First-principles data

We ran LAK on r²SCAN geometries on Zn2SnO4 (P4122) with In on 6.25% of the Zn sites (1.5×10²¹ cm⁻³) (periodic array of neutral dopants, site beside 6 O, at the undoped r2SCAN lattice, site symmetry 2, no spin-orbit coupling) (remark: the same calculation in HSE06 missed its lab check; another form is close in energy, and other methods may prefer it) and found that its Burstein–Moss shift of the undoped host at the same electron concentration in the rigid-band approximation is 1.357 eV, its optical mass m_opt of the unperturbed host bands filled to the same electron concentration is 0.466 m_0 and its unscreened plasma frequency ħω_p (rigid-band model of the undoped host, same electron density) is 2.14 eV.
We ran HSE06 on r²SCAN geometries on Ce_Mg-doped MgZnO2 (Pmc21) at 12.5% site fraction, 2.6×10²¹ Ce/cm³ (periodically doped ordered alloy, neutral impurities, r2SCAN cell parameters from before doping, excluding SOC) (remark: this method missed its lab check) and found that its Burstein–Moss shift of the undoped host at the same electron concentration in the rigid-band approximation is 1.617 eV, its optical mass m_opt of the unperturbed host bands filled to the same electron concentration is 0.575 m_0 and its unscreened plasma frequency ħω_p (rigid-band model of the undoped host, same electron density) is 2.52 eV.